Computed values

[r2SCAN+rVV10] 2H beta-gallium monoselenide: hole eff. mass (ab plane) = 1.6 mₑ, effective hole mass along the crystallographic c axis = 0.15 mₑ; vs measured: hole mass 0.8 m_e (hexagonal, in the basal plane), hole mass 0.2 m_e (hexagonal, along c)
[r2SCAN+rVV10] PbS3 in #11: hole eff. mass (6° from c) = 0.15 mₑ, m_h* (∥ b) = 0.39 mₑ, hole effective mass at 6° from the normal to the bc plane = 1.9 mₑ
[r2SCAN+U] Co4Ta2O9 in #165: hole eff. mass (ab plane) = 18 mₑ, effective hole mass along the crystallographic c axis = 41 mₑ
[r2SCAN+rVV10] InSnS2 in #2: effective mass of holes at an angle of 17° to [110] = 0.37 mₑ, effective mass of holes at an angle of 7° to [1−10] = 0.73 mₑ, m_h* (7° from c*) = 3.7 mₑ
[r2SCAN+U] BiMnO3 in C2/c: effective mass of holes at an angle of 2° to [10−1] = 0.56 mₑ, effective mass of holes at an angle of 4° to [101] = 1.3 mₑ, m_h* (∥ b) = 2.6 mₑ
[DFT (r2SCAN)] GdYV2O8 in #119: hole eff. mass (ab plane) = 3.9 mₑ, effective hole mass along the crystallographic c axis = 7.5 mₑ
[DFT (r2SCAN)] AgAsO3 in #15: hole effective mass at 13° from the normal to the bc plane = 2.0 mₑ, m_h* (∥ b) = 3.2 mₑ, hole eff. mass (13° from c) = 20 mₑ
[r2SCAN+rVV10] Rb3Mg2SnCl9 in P-3m1: hole eff. mass (ab plane) = 1.4 mₑ, effective hole mass along the crystallographic c axis = 30 mₑ
[DFT (r2SCAN)] BaErAgS3 in #12: m_h* (∥ b) = 0.38 mₑ, effective hole mass along the crystallographic c axis = 0.76 mₑ, m_h* normal to the bc plane = 18 mₑ
[DFT (r2SCAN)] silver tetrathioarsenate (Ag3AsS4) in #121: hole eff. mass (ab plane) = 0.95 mₑ, effective hole mass along the crystallographic c axis = 1.7 mₑ
[r2SCAN+rVV10] Sn(BF4)I in C2/m: effective hole mass along the crystallographic c axis = 1.0 mₑ, m_h* (∥ b) = 7.7 mₑ, m_h* normal to the bc plane = 13 mₑ
[r2SCAN+rVV10] C16H13CuIN2P in P-1: m_h* (18° from c*) = 28 mₑ